DFT results

Q: What does rSCAN give for ScInGaAlN₄ (Pm, #6)?
A: The calculated Eg is 2.2 eV.

Task: estimate the PET-OMat-S (machine-learned potential) result for neutral antisite vanadium on the Ta sublattice (site 1 of 2) in Ta₂NbV₂N₅ (P3m1, #156) (40-atom cell, from the pure elements).
Answer: E_f 0.0 eV